Simulation summary

| formula | space group | case | theory | result |
|---|---|---|---|---|
| ordered SnTaTe0.25Se0.75 | I4mm, #107 | biaxially strained by -2% in the (001) plane | AM05 | density of states within about 0.4 eV of the Fermi level 0.518 states/eV per atom |
| AuNiCr2 | P4/mmm, #123 | - | DFT-PBEsol | density of states within about 0.4 eV of the Fermi level 1.057 states/eV per atom; largest spin moment on one atom 2.081 μB |
| Np2S5 | P42/nmc, #137 | - | rVV10 | density of states within about 0.4 eV of the Fermi level 1.265 states/eV per atom; spin polarisation near the Fermi level 89.84 % |
| Mo2RuNiSi2 | P-4m2 | - | DFT-PBEsol | density of states within about 0.4 eV of the Fermi level 0.881 states/eV per atom; energy relative to the R3m order -15.83 meV/atom |
| C16H8Br8GaS4Se8 | C2/c, #15 | uniaxial [001] strain of +1%, laterally clamped | rVV10 | density of states within about 0.4 eV of the Fermi level 0.073 states/eV per atom |
| WNb2Si3C6 | P3m1, #156 | [1-100] axis strained uniaxially by -1% | DFT-PBEsol | density of states within about 0.4 eV of the Fermi level 0.291 states/eV per atom; energy relative to the unstrained cell 1.079 meV/atom; uniaxial stress, positive in tension -2.918 GPa |
| AuCu5Co4Hf6 | Amm2, #38 | P = 4 GPa | DFT (r2SCAN) | density of states within about 0.4 eV of the Fermi level 0.673 states/eV per atom |
| InCu6Y6Ge2 | C2/m, #12 | P = 10 GPa | DFT-PBEsol | density of states within about 0.4 eV of the Fermi level 0.622 states/eV per atom |
| ordered W0.75Mo0.25N | Fmm2, #42 | - | BLYP | density of states within about 0.4 eV of the Fermi level 0.527 states/eV per atom |
| Ni3PdTi2HfP4 | Pm, #6 | P = 6 GPa | DFT (r2SCAN) | density of states within about 0.4 eV of the Fermi level 0.324 states/eV per atom |
| Mg4BC | P-3m1, #164 | P-3m1 site ordering, fraction of unlike pairs = 0% | DFT (r2SCAN) | density of states within about 0.4 eV of the Fermi level 0.229 states/eV per atom; energy relative to the P3m1 order 205.1 meV/atom |
| ordered LaFeSi0.5Ge1.5 | Pm, #6 | - | DFT-PBEsol | density of states within about 0.4 eV of the Fermi level 0.580 states/eV per atom |
| La4GePTe2 | P2/m, #10 | - | DFT-PBEsol | density of states within about 0.4 eV of the Fermi level 0.350 states/eV per atom |
| Sn3AlY12 | P4/mmm, #123 | in the La12AlSn3 lattice | BEEF-vdW | density of states within about 0.4 eV of the Fermi level 1.481 states/eV per atom |
| CuNpCsS3 | Cmcm, #63 | - | DFT-PBEsol | density of states within about 0.4 eV of the Fermi level 0.999 states/eV per atom; spin polarisation near the Fermi level 99.99 %; largest spin moment on one atom 2.921 μB |
| VNb2ZrN4 | P2/m, #10 | ferromagnetically ordered | optB88-vdW | density of states within about 0.4 eV of the Fermi level 0.563 states/eV per atom; spin polarisation near the Fermi level 24.71 %; largest spin moment on one atom 1.342 μB |
| Pt5Pd3Fe | Imm2, #44 | NM calculation | DFT (r2SCAN) | density of states within about 0.4 eV of the Fermi level 1.657 states/eV per atom; energy relative to the ferromagnetic start 2460 meV per Fe atom |
| GaNiCr4S8 | F-43m, #216 | - | optB86b-vdW | density of states within about 0.4 eV of the Fermi level 0.440 states/eV per atom; spin polarisation near the Fermi level 58.47 %; largest spin moment on one atom 2.743 μB |
| AgNi2S4 | P2/m, #10 | biaxially strained by -1.6% in the (001) plane | hybrid DFT (HSE06) | density of states within about 0.4 eV of the Fermi level 0.110 states/eV per atom |
| In5Au3Ag3Pd | P3m1, #156 | - | SG4 | density of states within about 0.4 eV of the Fermi level 0.394 states/eV per atom |
| Ta3V2Si4 | P21/c, #14 | - | HSE12+SOC | density of states within about 0.4 eV of the Fermi level 0.426 states/eV per atom |
| ZrSc4O | C2/c, #15 | [100] axis strained uniaxially by +4.5% | vdW-DF3-opt2 | density of states within about 0.4 eV of the Fermi level 1.230 states/eV per atom |
| ZrNbFe3Co | R3m | - | DFT-PBEsol | density of states within about 0.4 eV of the Fermi level 1.168 states/eV per atom; largest spin moment on one atom 1.324 μB |
| Co2N | Pnnm | - | AM05 | density of states within about 0.4 eV of the Fermi level 0.873 states/eV per atom |